Simulation summary

an antiparallel bilayer of GaSe-type AlSe on PtSe2 midway between AbC AccA and AbC BaaB stacking (sites lettered from the bottom, anions in capitals, strained to a common lattice) was studied in rev-vdW-DF2 (remark: not checked against measurements; sensitive to the choice of valence shells), where its energy relative to AbC AccA stacking equals 16.98 meV per unit cell and its interlayer separation measured between the facing planes of atoms equals 3.236 Å.